First-principles data

[r2SCAN on HSE06 geometries] baddeleyite-type hafnium oxide, S_O-W_Hf complex, charge +1, spin 1/2, on the O site with 4 Hf at a mean 2.20 Å, about C1 symmetry, nucleus: S with 1 W at 2.27 Å and 3 Hf at 2.44 to 2.50 Å, part of the defect, 2.27 Å from the atom with the most spin: quadrupole coupling eQVzz/h of ³³S = -9.10 MHz, net spin on the atom (in its Voronoi cell) = 0.035 electrons
[PBEsol on HSE06 geometries] 4H-silicon carbide, S_C-V_Si complex, 4H polytype, charge 0, spin 1, on the hexagonal site of C and the hexagonal site of Si, about Cs symmetry, nucleus: S with 3 Si at 2.16 to 2.17 Å, part of the defect, 3.04 Å from the atom with the most spin: quadrupole coupling eQVzz/h of ³³S = 10.8 MHz, net spin on the atom (in its Voronoi cell) = 0.028 electrons
[r2SCAN on HSE06 geometries] alpha-quartz silica, S_O-Sn_Si complex, charge +3, spin 1/2, about C1 symmetry, nucleus: S with 2 O at 1.55 Å, part of the defect and with the most spin (remark: the sign means little, as η is near 1): quadrupole coupling eQVzz/h of ³³S = -30.9 MHz
[DD-PBE0 on HSE06 geometries] wurtzite aluminum nitride (space group No. 186), Ga_Al-S_N complex, charge 0, spin 1/2, about Cs symmetry, nucleus: S with 3 Al at 2.21 to 2.25 Å and 1 Ga at 2.36 Å, part of the defect, 2.36 Å from the atom with the most spin: quadrupole coupling eQVzz/h of ³³S = -0.29 MHz, net spin on the atom (in its Voronoi cell) = -0.002 electrons
[r2SCAN on HSE06 geometries] diamond (carbon), S_C-S_C complex, charge -1, spin 1/2, about Cs symmetry, nucleus: S with 5 C at 1.79 to 1.92 Å and 1 S at 2.35 Å, part of the defect, 2.35 Å from the atom with the most spin: quadrupole coupling eQVzz/h of ³³S = 16.2 MHz, net spin on the atom (in its Voronoi cell) = 0.014 electrons
[PBEsol on HSE06 geometries] diamond-cubic Ge (space group Fd-3m), C on Ge's site next to S on Ge's site, at the measured lattice, charge +1, spin 1/2, about C3v symmetry, nucleus: S with 3 Ge at 2.40 Å, part of the defect, 3.29 Å from the atom with the most spin: quadrupole coupling eQVzz/h of ³³S = 23.6 MHz, net spin on the atom (in its Voronoi cell) = 0.015 electrons
[DD-PBE0 on HSE06 geometries] beta-gallium oxide, S_O-V_Ga complex, charge 0, spin 1/2, on the Ga site with 4 O at a mean 1.84 Å and the O site with 3 Ga at a mean 1.87 Å, about C1 symmetry, nucleus: S with 1 O at 1.60 Å and 1 Ga at 2.30 Å, part of the defect and with the most spin (remark: a lower, rearranged state exists; the sign means little, as η is near 1): quadrupole coupling eQVzz/h of ³³S = -34.7 MHz